Computed values

Task: estimate the G0W0 from r²SCAN (with r²SCAN's spin-orbit coupling added) result for Pb2Sb2Te5 (space group P-3m1).
Answer: theoretical direct bandgap Eg,dir (G0W0 with SOC) 0.21 eV and theoretical minimum direct gap minus fundamental gap from G0W0 with spin-orbit coupling 0.00 eV

Task: estimate the G0W0 from r²SCAN (with r²SCAN's spin-orbit coupling added) result for Bi4O7 (space group P-1).
Answer: theoretical direct bandgap Eg,dir (G0W0 with SOC) 2.50 eV and theoretical minimum direct gap minus fundamental gap from G0W0 with spin-orbit coupling 0.15 eV

Q: What does G0W0 from r²SCAN (with r²SCAN's spin-orbit coupling added) give for LiSbF4 (space group P2_1/c)?
A: The theoretical direct bandgap Eg,dir (G0W0 with SOC) is 8.46 eV and the theoretical minimum direct gap minus fundamental gap from G0W0 with spin-orbit coupling is 0.00 eV.

Task: estimate the G0W0 from r²SCAN (with r²SCAN's spin-orbit coupling added) result for Bi14MoO24 (space group P1).
Answer: theoretical direct bandgap Eg,dir (G0W0 with SOC) 3.87 eV and theoretical minimum direct gap minus fundamental gap from G0W0 with spin-orbit coupling 0.07 eV

Task: estimate the G0W0 from r²SCAN result for Li5AlSi2O8 (space group C2).
Answer: theoretical direct bandgap Eg,dir (G0W0 with SOC) 8.41 eV and theoretical minimum direct gap minus fundamental gap from G0W0 with spin-orbit coupling 0.05 eV

Q: What does G0W0 from r²SCAN (with r²SCAN's spin-orbit coupling added) give for InAl3N4 (space group Cm)?
A: The theoretical direct bandgap Eg,dir (G0W0 with SOC) is 3.95 eV and the theoretical minimum direct gap minus fundamental gap from G0W0 with spin-orbit coupling is 0.00 eV.

Q: What does G0W0 from r²SCAN (with r²SCAN's spin-orbit coupling added) give for HgCdSeS (space group R3m)?
A: The theoretical direct bandgap Eg,dir (G0W0 with SOC) is 0.53 eV and the theoretical minimum direct gap minus fundamental gap from G0W0 with spin-orbit coupling is 0.00 eV.

Q: What does G0W0 from r²SCAN (with r²SCAN's spin-orbit coupling added) give for trechmannite (AgAsS2)?
A: The theoretical direct bandgap Eg,dir (G0W0 with SOC) is 2.36 eV and the theoretical minimum direct gap minus fundamental gap from G0W0 with spin-orbit coupling is 0.20 eV.

Task: estimate the G0W0 from r²SCAN (with r²SCAN's spin-orbit coupling added) result for Mg3Ga3N5 (space group P-1).
Answer: theoretical direct bandgap Eg,dir (G0W0 with SOC) 2.97 eV and theoretical minimum direct gap minus fundamental gap from G0W0 with spin-orbit coupling 0.00 eV

Q: What does G0W0 from r²SCAN (with r²SCAN's spin-orbit coupling added) give for In2Ga4O9 (space group P-3c1)?
A: The theoretical direct bandgap Eg,dir (G0W0 with SOC) is 4.20 eV and the theoretical minimum direct gap minus fundamental gap from G0W0 with spin-orbit coupling is 0.09 eV.

Q: What does G0W0 from r²SCAN (with r²SCAN's spin-orbit coupling added) give for paraelectric SbSI?
A: The theoretical direct bandgap Eg,dir (G0W0 with SOC) is 2.39 eV and the theoretical minimum direct gap minus fundamental gap from G0W0 with spin-orbit coupling is 0.13 eV.

Task: estimate the G0W0 from r²SCAN (with r²SCAN's spin-orbit coupling added) result for Bi2(SeO3)2(SeO4) (space group C2/c).
Answer: theoretical direct bandgap Eg,dir (G0W0 with SOC) 5.33 eV and theoretical minimum direct gap minus fundamental gap from G0W0 with spin-orbit coupling 0.05 eV